Calculated properties

Q: What does HISS give for Ga4MnRe3Si4 [I4mm, tetragonal]?
A: The ΔH_mix relative to ReGaSi (P4/nmm) and MnGaSi (P4/nmm) is 3.545 meV atom⁻¹.

Q: What does r²SCAN+rVV10 give for Mn3ReGa4Si4 [I4mm] (remark: doubtful: it includes the strain energy of another functional's geometry)?
A: The ΔH_mix relative to ReGaSi (P4/nmm) and MnGaSi (P4/nmm) is 21.03 meV atom⁻¹.